SrGa2S4 (strontium thiogallate) (Cccm, orthorhombic) by DFT-r2SCAN => energy offset between the first and second valence bands 0.00 eV
KMgInAs2 (C2/m, monoclinic) by r²SCAN+rVV10 => energy offset between the first and second valence bands 0.00 eV
spinel Lu2MgS4 by DFT-r2SCAN => energy offset between the first and second valence bands 0.00 eV
Na2AgAsSe4 (I-4, tetragonal) by r²SCAN+rVV10 => energy offset between the first and second valence bands 0.46 eV
GaPO2S2 (P1, triclinic) by DFT-r2SCAN => energy offset between the first and second valence bands 0.84 eV
Pb5Ge3O11 (lead germanate) (P-6, hexagonal) by DFT-r2SCAN => energy offset between the first and second valence bands 0.52 eV
LaAuS2 (P21/m, monoclinic) by r²SCAN+rVV10 => energy offset between the first and second valence bands 0.66 eV
In2SnMoO8 (Cmmm) by DFT-r2SCAN => energy offset between the first and second valence bands 0.39 eV
C15H14N2O6 (P-1, triclinic) by r²SCAN+rVV10 => energy offset between the first and second valence bands 0.05 eV
Na6OBr4 (R-3c, rhombohedral) by DFT-r2SCAN => energy offset between the first and second valence bands 0.15 eV
AgAl2O2(PO4) (C2/c, monoclinic) by DFT-r2SCAN => energy offset between the first and second valence bands 0.00 eV
PbBiO(PO4) (P-1, triclinic) by DFT-r2SCAN => energy offset between the first and second valence bands 0.02 eV